DFT results

crystal	case	theory	remark	core-level O 1s binding-energy shift (relative to O bonded to 2 H in gaseous H2O) [eV]	final-state (screening) part of the O 1s shift (relative to O bonded to 2 H in gaseous H2O) [eV]
hydroxylated α-cristobalite SiO$_{2}$(101) (single silanols, 4.9 OH/nm²)	O atom (in C2H7NOSb; bonded to H and Sb; accepting an H bond from O) of the adsorbed product of the step O-Sb(NMe2)2* + H2O → O-Sb(NMe2)(OH)* + HNMe2 (earlier: Sb(NMe2)3 binds at O-H and loses NMe2 as HNMe2), coverage 0.61 × 10¹⁴ cm⁻²	r2SCAN ΔSCF on r2SCAN+rVV10 geometries	not checked against measurements; the product may have lower forms; less sure, as electrons probably drifted into a level that the hole pulls down	-1.74	-2.82